{"formula": "substrate-free HfO2 film with a thickness of 8 cation layers, cut parallel to the (101) plane of the polar Pca21 crystal", "case": "polar axis c, with 4 H2O taken up on each face and 1 × (H⁺ taken off on the positive face and H⁺ added on the negative face) per 36 Å² cell", "xc": "r2SCAN+rVV10", "remark": "not checked against measurements", "mean Bader charge of the cations in cation layer 1 from the face the polarization points toward [e]": 2.66, "mean Bader charge of the cations in cation layer 2 from the face the polarization points toward [e]": 2.68, "mean Bader charge of the cations in cation layer 3 from the face the polarization points toward [e]": 2.66, "mean Bader charge of the cations in cation layer 4 from the face the polarization points toward [e]": 2.66, "mean Bader charge of the cations in cation layer 5 from the face the polarization points toward [e]": 2.66, "mean Bader charge of the cations in cation layer 6 from the face the polarization points toward [e]": 2.66}
{"formula": "a free-standing (-111) film of 10 cation layers cut from monoclinic (P21/c) ZrO2", "case": "bare", "xc": "r2SCAN+rVV10", "remark": "not checked against measurements", "average Bader charge on the cations of cation plane 1, counting inwards from the surface (mean of the two sides) [e]": 2.64, "average Bader charge on the cations of cation plane 2, counting inwards from the surface (mean of the two sides) [e]": 2.68, "average Bader charge on the cations of cation plane 3, counting inwards from the surface (mean of the two sides) [e]": 2.67, "average Bader charge on the cations of cation plane 4, counting inwards from the surface (mean of the two sides) [e]": 2.68, "average Bader charge on the cations of cation plane 5, counting inwards from the surface (mean of the two sides) [e]": 2.68}
{"formula": "a free-standing (011) film of 8 cation layers cut from polar orthorhombic (Pca21) Hf0.5Zr0.5O2", "case": "polar axis c, Hf and Zr in alternate planes, with 4 H2O taken up on each face per 37 Å² cell", "xc": "r2SCAN+rVV10", "remark": "not checked against measurements", "mean Bader charge of the cations in cation layer 1 from the face the polarization points toward [e]": 2.67, "mean Bader charge of the cations in cation layer 2 from the face the polarization points toward [e]": 2.68, "mean Bader charge of the cations in cation layer 3 from the face the polarization points toward [e]": 2.67, "mean Bader charge of the cations in cation layer 4 from the face the polarization points toward [e]": 2.67, "mean Bader charge of the cations in cation layer 5 from the face the polarization points toward [e]": 2.67, "mean Bader charge of the cations in cation layer 6 from the face the polarization points toward [e]": 2.67}
{"formula": "2-cation-layer brookite TiO2(001) slab in vacuum", "case": "indexed on a 9.2 × 5.4 × 5.1 Å cell, bare", "xc": "r2SCAN+rVV10", "remark": "not checked against measurements; the film left that phase as it relaxed, and what it became depends on the search", "average Bader charge on the cations of cation plane 1, counting inwards from the surface (mean of the two sides) [e]": 2.26}